DFT results

FeSi2 [P4/mmm]; PBE; density of states within about 0.2 eV of the Fermi level: 0.379 states/eV per atom; mean Fermi velocity: 2.290 10⁵ m/s; shear modulus (Hill average): 123.9 GPa; Young's modulus (Hill average): 303.2 GPa; elastic constant C11: 327.3 GPa; elastic constant C12: 83.32 GPa [experiment: FeSi2 (Cmce): Young's modulus 205 GPa]
hexagonal Cd1 Hf1 In2 O6 [P-6m2], using the MgIn2HfO6 cell parameters; PBE; density of states within about 0.2 eV of the Fermi level: 0.112 states/eV per atom
HfPb4Ge5 [I-4]; PBEsol; density of states within about 0.2 eV of the Fermi level: 0.155 states/eV per atom
monoclinic Ni2 Pd1 Pt1 Si4 [Pm], -0.75% strain applied along the [010] axis; RPBE; density of states within about 0.2 eV of the Fermi level: 0.292 states/eV per atom
trigonal ordered W0.25Mo0.75N [P-3m1]; TPSS; density of states within about 0.2 eV of the Fermi level: 0.362 states/eV per atom
HfTiPtSe6 [P3m1], +4.5% biaxial strain in the (0001) plane, other dimensions held; PBE+D3(BJ) (remark: doubtful); density of states within about 0.2 eV of the Fermi level: 0.257 states/eV per atom
tetragonal Hg2 Si2 Sr1 [I4/mmm]; PBE; density of states within about 0.2 eV of the Fermi level: 0.206 states/eV per atom
hexagonal osmium (Os) [P6_3/mmc], +3% biaxial strain in (11-20), no Poisson relaxation; PBE; density of states within about 0.2 eV of the Fermi level: 0.678 states/eV per atom; mean Fermi velocity: 7.178 10⁵ m/s; energy relative to the unstrained cell: 72.64 meV/atom; mean in-plane stress, positive in tension: 25.12 GPa